formula & space group & case & functional & remark & E$_{vac}$ − E$_{CBM}$ [eV] \\
\hline
Mo4S5Se2Te & Pm & sheet, 1 layer & HSE06+D3 & doubtful & 3.53 \\